Calculated properties

Q: What does r2SCAN give for ZnBaF₆ in R3̄m?
A: The size of the Zn NMR quadrupolar coupling C_Q is 1.42 MHz, the position of the highest-frequency peak in the zinc NQR spectrum is 0.426 MHz, the V_zz(F) is 21.2 ×10²¹ V/m² and the EFG asymmetry parameter η at the F site is 0.18.

Task: estimate the r2SCAN+rVV10 result for ZnCuBa₂ in P6₃/mmc.
Answer: size of the Cu NMR quadrupolar coupling C_Q 26.2 MHz, position of the highest-frequency peak in the copper NQR spectrum 13.1 MHz, V_zz(Zn) 5.37 ×10²¹ V/m², EFG asymmetry parameter η at the Zn site 0.00, size of the Zn NMR quadrupolar coupling C_Q 15.8 MHz and position of the highest-frequency peak in the zinc NQR spectrum 4.75 MHz

Task: estimate the r2SCAN result for CoCeH₆ in R3̄m.
Answer: size of the H NMR quadrupolar coupling C_Q 0.073 MHz and position of the highest-frequency peak in the hydrogen NQR spectrum 0.062 MHz

Task: estimate the r2SCAN+rVV10 result for AuCu₂Cs₂I₆ in C2/m.
Answer: size of the Cu NMR quadrupolar coupling C_Q 37.5 MHz and position of the highest-frequency peak in the copper NQR spectrum 19.0 MHz

Q: What does r2SCAN+rVV10 give for GaIrBa in P4/nmm?
A: The size of the Ga NMR quadrupolar coupling C_Q is 3.13 MHz and the position of the highest-frequency peak in the gallium NQR spectrum is 1.57 MHz.

Task: estimate the r2SCAN result for AlGa₂Ni₅ in I4/mmm.
Answer: size of the Al NMR quadrupolar coupling C_Q 0.746 MHz and position of the highest-frequency peak in the aluminum NQR spectrum 0.224 MHz

Task: estimate the r2SCAN result for Ga₅CoTa in P4/mmm.
Answer: size of the Co NMR quadrupolar coupling C_Q 11.7 MHz and position of the highest-frequency peak in the cobalt NQR spectrum 2.50 MHz

Q: What does r2SCAN+U give for VSrO₃ in P1̄?
A: The size of the V NMR quadrupolar coupling C_Q is 6.29 MHz and the position of the highest-frequency peak in the vanadium NQR spectrum is 1.33 MHz.